Simulation summary

Task: estimate the r²SCAN+rVV10 result for a neutral Ga interstitial in GaBPSb [P3m1] (36-atom cell, from the pure elements).
Answer: formation enthalpy 3.88 eV

Task: estimate the DFT-LDA result for a neutral missing Fe atom in MgFeIr2 [No. 225] (32-atom cell, from the pure elements) (remark: doubtful: it includes the strain energy of another functional's geometry).
Answer: formation enthalpy 3.53 eV

Q: What does r²SCAN+D3(BJ) give for a neutral missing Al atom (site 3 of 4) in GaAlTeSe [No. 156] (48-atom cell, from the pure elements)?
A: The formation enthalpy is 2.28 eV.

Task: estimate the PET-MAD-S 1.6 (machine-learned potential) result for a neutral Ta vacancy (site 2 of 2) in TiTa2Nb3C3 [R3] (36-atom cell, from the pure elements).
Answer: formation enthalpy 4.76 eV